Calculated properties

Task: estimate the HSE06 on r2SCAN geometries result for an O atom (bonded to 3 Ga and 1 Zn; 2.93 Å from the defect) at an O vacancy (charge +2; the missing O was bonded to 1 In, 1 Ga and 2 Zn; nearest metals Ga at 2.0 Å, Zn at 2.1 Å, Zn at 2.2 Å, In at 2.4 Å and Ga at 3.5 Å) in InGaZnO$_4$ in the amorphous phase (remark: such values missed their lab check; a learned potential made the glass).
Answer: C_Q (e²qQ/h) of ¹⁷O 3.48 MHz